{"formula": "tetragonal CaGeTe2", "sg": "P4/mmm, No. 123", "xc": "DFT-r2SCAN", "cell volume per atom [Å³/atom]": 29.9}
{"formula": "orthorhombic AgAl3Sc4(100)", "sg": "Pmmm, No. 47", "xc": "DFT-r2SCAN", "surface energy per unit area [J/m2]": 1.58}
{"formula": "Cu2CdGeTe2Se2", "sg": "C2", "xc": "DFT-r2SCAN", "cell volume per atom [Å³/atom]": 25.8}
{"formula": "CCdTi2 MAX phase", "xc": "DFT-PBEsol", "calculated band gap [eV]": 0.00}
{"formula": "tetragonal Pb4SSe3", "sg": "P4/mmm, No. 123", "xc": "r2SCAN+rVV10", "cell volume per atom [Å³/atom]": 28.3}
{"formula": "tetragonal Ba2OTe", "sg": "P4/nmm, No. 129", "xc": "AFQMC on cohesion (with the RPA's size correction)", "cohesive energy from auxiliary-field quantum Monte Carlo [eV atom⁻¹]": 4.44, "correlation share of E_coh [%]": 36}
{"formula": "orthorhombic BaInPd2(110)", "sg": "Pnma, No. 62", "xc": "DFT (LDA)", "remark": "perhaps lowered by a distortion", "surface energy per unit area [J/m2]": 0.83}
{"formula": "orthorhombic B2C2Mg", "sg": "Pnnm, No. 58", "xc": "DFT-r2SCAN", "calculated band gap [eV]": 1.58}
{"formula": "triclinic (C4H4N2)(C2I2)", "sg": "P-1, No. 2", "case": "(1-10) facet", "xc": "r2SCAN+rVV10", "surface energy per unit area [J/m2]": 0.11}
{"formula": "cubic GaO3Sc", "sg": "Pm-3m, No. 221", "xc": "DFT-HSE06", "E_f [eV atom⁻¹]": -2.13}
{"formula": "orthorhombic RbSn3Zn(131)", "sg": "Cmcm, No. 63", "xc": "DFT-r2SCAN", "work function [eV]": 3.58}
{"formula": "monoclinic Au3Ga2Y(51-1)", "sg": "C2/m, No. 12", "xc": "DFT-r2SCAN", "surface energy per unit area [J/m2]": 0.98}